When an O atom (bonded to 2 Ga and 1 Zn; 2.66 Å from the defect) at an O vacancy with one H 2.0 Å away (charge -1; as H on metal; the missing O was bonded to 1 In and 2 Ga; the metals nearest to the vacant site are In at 1.5 Å, Ga at 2.0 Å, Ga at 2.6 Å, Zn at 3.3 Å and Ga at 3.4 Å) in amorphous multicomponent oxide with In, Ga and Zn cations in a mole ratio of 2:3:1 is calculated with HSE06 on r2SCAN geometries (remark: such values missed their lab check; a learned potential made the glass; it may ionize in a larger cell; metals trap two of the electrons, and in HSE06 such forms are almost never as stable as charge +1), the ¹⁷O NMR quadrupolar coupling parameter C_Q is 5.79 MHz.